## MoW2Nb [Fm-3m]
HSE12s+SOC results
computed Eg: 0.0 eV

## ordered In0.5GaAl0.5O3 [R-3], biaxial ε∥ = +1.5%, (0001) plane
r2SCAN results
static k value: 14

## BiNi6V [P4/mmm]
N12 results
remark: doubtful: the average over energy may be far from the value at the Fermi level itself, and can even change the other way
density of states within about 0.2 eV of the Fermi energy: 0.814 states/eV per atom

## PbSn2Si [C2/m]
optB86b-vdW results
remark: doubtful: it includes the strain energy of another functional's geometry
formation energy per atom: 0.3 eV atom⁻¹

## Ti3Si [Pm-3m]
r2SCAN results
unit-cell edge length a: 3.960 Å
ρ_calc: 4.591 g cm⁻³
nearest-neighbor distance averaged over all atoms: 2.800 Å

## SnMgPb2S4 [P2/m]
PET-OMAD-S (machine-learned potential) results
remark: without LO-TO splitting
highest Γ-point phonon frequency: 254 cm^-1

## InAg5 [P2/m]
HSE06 results
computed Eg: 0.0 eV

## Rb2Li2ZrTe4 [C222]
rSCAN results
remark: doubtful: it includes the strain energy of another functional's geometry
formation energy per atom: -1.2 eV atom⁻¹

## Co2B [I4/mcm], biaxial ε∥ = +1.6%, (001) plane
r2SCAN results
remark: without LO-TO splitting
highest Γ-point phonon frequency: 504 cm^-1

## open-framework Si (Si24), biaxial ε∥ = -1%, (010) plane
HSE06 results
lowest zone-center optical phonon frequency (negative if imaginary): 58.23 cm^-1

## RuLaK2O6 [Fm-3m]
PET-OMAD-S (machine-learned potential) results
average volume per atom: 15 Å3/atom

## TlNb8 [Fmmm]
HSE06 results
average volume per atom: 18 Å3/atom